Calculated properties

aqueous cleavage of the Si-F bond of Si(OSiH3)3-F (a cluster model of fluorinated SiO2) by water (helped by NH4⁺), 1 M etchant, 3 more waters treated explicitly, associative channel / LC-ωPBE-D3(BJ)/SMD//B3LYP-D4 (remark: this method missed its lab check; the change with temperature is unreliable) / per-bond log10 TST rate (rate in s⁻¹) for 1 M etchant at T = 80 °C -0.8
amorphous In-Ga-Zn oxide (In:Ga:Zn = 3:1:2), In atom (bonded to 5 O; 2.92 Å from the defect) at an O vacancy (charge 0; the missing O was bonded to 3 In and 1 Zn; nearest metals Zn at 1.6 Å, In at 1.9 Å, In at 2.5 Å, In at 2.9 Å and In at 3.1 Å) / LAK on r2SCAN geometries (remark: such values missed their lab check, which had only other elements; a learned potential made the glass; it may ionize in a larger cell) / ¹¹⁵In quadrupolar coupling constant C_Q 277 MHz
Ca-doped tetragonal (P42/nmc) HfO$_{2}$ with Ca on 3.12% of cation sites and compensating vacancies on 1.56% of O sites, epitaxially strained to the (111) plane of the polar phase at -2% biaxial strain, in its own lowest-energy orientation, single Hf$_{31}$CaO$_{63}$ SQS / r2SCAN+rVV10 (remark: not checked against measurements; the tetragonal cell is distorted, and is tetragonal only on average) / tr(ε$_{∞}$)/3 4.58
gas-phase reaction Al(CH3CH(CH2)CH3)2(N(CH3)2) → Al(CH3CH(CH2)CH2)(CH3CH(CH2)CH3) + HN(CH3)2 / r2SCAN+rVV10//PBE0-D3(BJ) (remark: not checked against measurements) / reaction enthalpy at 298 K 193.2 kJ/mol
gaseous ClOF, name: fluorooxochlorine / ωB97M-V without VV10//ωB97X-D3(BJ) (remark: not checked against measurements) / static isotropic electronic polarizability α$_{iso}$ 3.59 Å3
the reaction CH3CH2CH2C* → CH3CH2CHC* + H* on Ru(0001) / optB88-vdW//rev-vdW-DF2 (remark: not checked against measurements) / ΔE of reaction with adsorbates at infinite separation -0.17 eV
reaction MoF$_{5}$(g) + 13/4 SiH$_{3}$Cl(g) → MoSi$_{2}$(s) + 5/4 SiF$_{4}$(g) + 13/4 H$_{2}$(g) + 13/4 HCl(g) / ωB97M(2) with measured sublimation enthalpies and rev-vdW-DF2's formation energy of the solid (remark: the same calculation in ωB97M-V missed its lab check) / change in enthalpy on reaction, ΔH, at 298 K -6.48 eV
benzene adsorbed on amorphous SiO2 with 4.1 OH per nm², coverage 0.69 per nm², intact / ωB97M-V//r2SCAN+rVV10 (remark: the same calculation in r2SCAN+rVV10 missed its lab check; one small patch, and a learned potential made the glass; the surface is metastable, as it has a lower form) / adsorption energy, defined as E(adsorbate/surface) − E(surface) − E(free adsorbate) -0.71 eV
La,Al-codoped polar orthorhombic (Pca2_1) Hf$_{0.5}$Zr$_{0.5}$O$_{2}$ with La on 6.25% and Al on 6.25% of the cation sites and compensating vacancies on 3.12% of the O sites, no applied stress, Hf$_{14}$Zr$_{14}$La$_{2}$Al$_{2}$O$_{62}$ quasirandom supercell (one configuration), homogeneous reversal via polar-spacer layer interchange / r2SCAN+rVV10 (remark: not checked against measurements; the polar phase is strongly distorted; includes an atom's hop to another site) / activation barrier for ferroelectric switching 14.5 meV per formula unit / ΔE(reversed − initial), same dopant site occupancy 2.0 meV per formula unit / spontaneous polarization P$_{s}$ (half the switched charge along c) 40.8 μC/cm²
one H2 molecule on free-standing monolayer h-BN with a triangular nine-atom hole (six B and three N) whose 9 rim atoms each carry one H, physically adsorbed / r2SCAN+rVV10 / distance d$_{CM}$ along the surface normal from the sheet's mid-plane to the centre of mass 1.43 Å / COM-to-defect-center distance projected onto the sheet plane 1.26 Å / acute angle between the molecule's axis and the sheet's normal 53 degrees / net molecular charge (Bader) 0.00 e / minimum distance between H of the molecule and N of the sheet 2.84 Å / shortest distance from the molecule's H to the sheet's H 2.61 Å
low-density non-crystalline InGaZnO$_{4}$ (mass density 5.24 g/cm³), 24 Ga atoms, quenched sample no. 2, free of defects / r²SCAN (remark: such values missed their lab check; a learned potential made the glass) / average absolute nuclear quadrupole coupling constant C_Q of ⁷¹Ga across all sites 16.5 MHz / average absolute ⁷¹Ga NQCC (C_Q) across the 20 sites bonded to 4 O atoms 16.8 MHz / average absolute ⁷¹Ga NQCC (C_Q) across the 4 sites bonded to 5 O atoms 15.3 MHz
gas-phase reaction GeMe3(NEtMe) → GeMe2(NEtMe) + Me / CCSD(T)//PBE0-D3(BJ) / bond dissociation enthalpy, ΔH_298 324.7 kJ/mol
adsorbed Al(CH$_{3}$)F$_{2}$ on W(110) / detailed balance with unit sticking on optB88-vdW//rev-vdW-DF2 (remark: the same calculation in rev-vdW-DF2 missed its lab check on binding energies; some starts fell apart, so it may be short-lived) / log10 of the desorption rate constant in s⁻¹ at 200 °C -2.0 / log10 of the desorption rate constant in s⁻¹ at 300 °C 1.3 / log10 of the desorption rate constant in s⁻¹ at 400 °C 3.6
Nb (columbium) (space group Im-3m, no. 229), (123)[11-1] shear loading, all other σ$_{ij}$ = 0 / r²SCAN / G (small strain) 24.2 GPa
c-indium sesquioxide, H substituting for O, 1×10²⁰ cm⁻³ of defects in the +1 charge state, neglecting phonon-carrier scattering / r2SCAN + T-matrix and Boltzmann transport (remark: this method missed its lab check on dopants that give free carriers; the defect's scattering is probably a little low; rough, as an atom is too loosely held to be harmonic) / ⟨τ$_{ph}$-def⁻¹⟩ at 0.5 THz (IFC perturbation only) 0.12 ns⁻¹ / ⟨τ$_{ph}$-def⁻¹⟩ at 1 THz (IFC perturbation only) 2.8 ns⁻¹ / ⟨τ$_{ph}$-def⁻¹⟩ at 1.5 THz (IFC perturbation only) 42 ns⁻¹ / ⟨τ$_{ph}$-def⁻¹⟩ at 2 THz (IFC perturbation only) 76 ns⁻¹ / ⟨τ$_{ph}$-def⁻¹⟩ at 3 THz (IFC perturbation only) 48 ns⁻¹ / ⟨τ$_{ph}$-def⁻¹⟩ at 4 THz (IFC perturbation only) 57 ns⁻¹
zinc-blende GaP (space group F-43m), Co on Ga's site / r2SCAN with HSE06 band edges (remark: a further charge may be stable; this method missed its lab check) / minimum stable charge q$_{min}$ -2 e
monoclinic Nb$_{6}$C$_{5}$, crystal structure from r2SCAN, cell edges c, a, b in order of increasing length / GGA-PBEsol / ρλ product (constant mean free path, from the direction-averaged conductivity) 16.2 ×10⁻¹⁶ Ω m²
clean C54-TiSi$_{2}$(001) surface, inhibitor layer of (dimethylamino)trimethylsilane (bound by SiMe3(NMe2) → SiC3H9* + C2H6N*), A = 1.57 nm² per cell / rev-vdW-DF2//r2SCAN+rVV10 (remark: r2SCAN+rVV10 missed its lab check on layers' densities and losses; the slab has a lower form) / reaction energy per additional molecule on increasing the coverage from 0 to 0.6 nm⁻² -1.35 eV
pristine molybdenum (110) substrate, C atom (in C10H14CuO4; bonded to O and 2 C, and to Mo of the surface; one of 2 alike) of the adsorbed product of the step Cu(acac)2 → Cu(acac)* + acac*, surface concentration Γ = 0.89 nm⁻² / PBEsol ΔSCF on r2SCAN+rVV10 geometries (remark: not checked against measurements; the product may have lower forms) / work-function-corrected C 1s binding energy shift vs. C with 4 bonded H neighbours in CH$_{4}$ vapour (Φ of the adsorbate-free surface added) -0.01 eV
gaseous Zr(SiH3)Cl3, name: trichloro(silyl)zirconium / binary-encounter-Bethe (BEB) theory on Hartree-Fock orbitals with an ωB97M-V threshold (remark: not checked against measurements; Hartree-Fock's electronic state may differ from DFT's) / total electron impact ionisation cross-section at 10 eV 0.0636 Å² / total electron impact ionisation cross-section at 12 eV 0.449 Å² / total electron impact ionisation cross-section at 15 eV 2.05 Å² / total electron impact ionisation cross-section at 20 eV 6.51 Å² / total electron impact ionisation cross-section at 30 eV 12.2 Å² / total electron impact ionisation cross-section at 50 eV 16.3 Å²
noncrystalline HfO$_{2}$ having OH at an areal density of 6.7 per nm², plus the surface species produced by Ru(dmbd)(CO)$_{3}$ → Ru(dmbd)(CO)$_{2}$* + CO, reaction Ru(dmbd)(CO)2* + H2 → RuH(CO)2(dmbd·H)* (and then RuC8H12O2 leaves to the gas), A = 1.19 nm² per cell / rev-vdW-DF2//r2SCAN+rVV10 (remark: not checked against measurements; one patch of a glass that a learned potential made; the precursor's own reaction is doubtful) / E(adsorbed products) − E(separated reactants), with the surface annealed -0.45 eV / reaction energy from the separated reactants to the separated products, with the surface annealed 0.30 eV / E$_{des}$ of the gaseous product 0.74 eV
the aqueous cleavage of the Si-N bond of Si(NH2)-NH at a corner of the cage Si4(NH)6, whose other corners bear H (a cluster model of silicon nitride) by HF2⁻, 3 further explicit waters, etchant at 1 mol/L, associative path / LC-ωPBE-D3(BJ)/SMD//B3LYP-D4 (remark: this method missed its lab check; in ωB97M-V/SMD it lies below a neighboring minimum, so is no barrier from that side) / G(TS2) − G(separated reactants) for the Si–N bond-breaking step at 25 °C -9.1 kJ/mol
Si(100)-(2×1), with one Cl on each dimer atom, GeCl4 adsorbed, 1.18 nm² cell, gas at 10 Pa / transition-state theory on ωB97M-V//r2SCAN+rVV10 (remark: not checked against measurements) / log10(θ) at adsorption-desorption equilibrium for the intact molecule, 250 °C, reactions ignored -9.4
ZnO (P63mc) with Ta on 2.08% of the Zn sites (8.8×10²⁰ cm⁻³), periodic array of neutral dopants, at the undoped r2SCAN lattice, site symmetry 3m, no spin-orbit coupling / LAK on r2SCAN geometries (remark: the same calculation in HSE06 missed its lab check) / optical bandgap increase with E$_{F}$ raised rigidly in the undoped host bands to give the same electron count 1.140 eV / optical mass m$_{opt}$ of the unperturbed host bands filled to the same electron concentration 0.438 m₀ / unscreened plasma frequency ħω_p (rigid-band model of the undoped host, same electron density) 1.67 eV
Al(N(CH3)2)Cl2 adsorbed on Al/Sc-terminated Al3Sc(111) / RPBE//rev-vdW-DF2 (remark: the same calculation in rev-vdW-DF2 missed its lab check) / energy of adsorption (negative = exothermic) -0.82 eV / ΔE$_{form}$, energy zero set by solid Al and CH$_{4}$, NH$_{3}$, HCl and H$_{2}$ gases -0.80 eV
single gas-phase pair of neutral Mn and As atoms, state: lowest found, energy reference: free atoms / scalar-relativistic PBE0 (remark: not checked against measurements) / interaction energy at a separation of 2 Å -0.707 eV / interaction energy at a separation of 2.2 Å -1.267 eV
amorphous MoO$_{3}$ with 4.1 × 10¹⁴ OH/cm² (model of Mo native oxide), reaction C3H9OSi* + H2O → C3H10OSi + OH* at a full inhibitor layer of (dimethylamino)trimethylsilane (bound by SiMe3(NMe2) + H* → SiC3H9* + C2H7N; 2.7 per nm²), A = 1.46 nm² per cell / r2SCAN+rVV10 (remark: one patch of a glass that a learned potential made) / d$_{TS}$(H–O) of the bond formed in the reaction 1.28 Å / d$_{TS}$(O–Mo) of the bond formed in the reaction 2.19 Å / O–H separation at the saddle point for the bond that breaks 1.14 Å / O-Mo interatomic distance at the TS geometry (shorter of two bonds broken in the reaction) 2.22 Å / oxygen–molybdenum distance in the transition state for the longer of the two such bonds broken in the reaction 3.19 Å / lower bound on the magnitude of the imaginary vibrational frequency at the transition state 299 cm⁻¹
O interstitial in amorphous In-Ga-O (In:Ga = 2:1), at a site where it rests at charge 0 as a peroxide ion, with O bonded to Ga at 1.98 Å, In at 2.30 Å, In at 2.32 Å, and O bonded to Ga at 2.13 Å, In at 2.13 Å / HSE06 (relaxed in HSE06) (remark: a learned potential made the glass; not checked against measurements, and a related check on crystals missed; one site in one model) / trap depth E$_{c}$ − E$_{t}$ (-1/0) 0.45 eV / trap depth E$_{c}$ − E$_{t}$ (-2/-1) 1.41 eV / trap level E$_{t}$ − E$_{v}$ (-2/0) 1.52 eV / trap level E$_{t}$ − E$_{v}$ (-1/0) 2.00 eV / trap level E$_{t}$ − E$_{v}$ (-2/-1) 1.04 eV
the reaction Si3H8* → SiH3SiH2* + SiH3* on Ni/Si-terminated NiSi(111) precovered with 2.6 Si per nm², 1.16 nm² cell / r2SCAN+rVV10//rev-vdW-DF2 (remark: not checked against measurements) / ΔE of reaction with adsorbates at infinite separation -1.15 eV
OH-terminated β-Ga$_{2}$O$_{3}$(010) (5.8 terminal and 5.8 bridging groups per nm²) after exchange of 2.9 OH groups per nm² for fluorine, surface area of 1.37 nm² per cell / HSE06//r2SCAN+rVV10 / E$_{VBM}$ − E$_{vac}$ for the upper half of the slab -8.52 eV / conduction band minimum of the slab's upper half relative to vacuum -3.85 eV
reaction AlCpI2* → AlI2* + (Cp)* on Al/Rh-terminated RhAl(110) / optB88-vdW//rev-vdW-DF2 (remark: the same calculation in rev-vdW-DF2 missed its lab check; close to its periodic image, so may depend on the cell's size; the barrier may be far too high, as the path may not begin at the reactant's lowest pose; only an estimate, as no saddle converged) / forward barrier E$_{a}$,fwd, referenced to the adsorbed reactant 1.12 eV / TS energy vs. gas-phase reactant -1.85 eV
Sn_1 on Ti(0001), unreacted adsorbed state / r2SCAN+rVV10 (remark: this method missed its lab check; the slab's magnetism may be an artefact) / adatom adsorption energy vs. free atom, sign chosen so that positive means bound 4.32 eV